DFT results

When ordered Hf₀.₇₅Zr₀.₂₅S₂ (space group P1) is calculated with DFT-PBE (remark: doubtful: it includes the strain energy of another functional's geometry), the mixing energy relative to ZrS₂ and HfS₂ in the Pca21 structure is 0.053 meV atom⁻¹.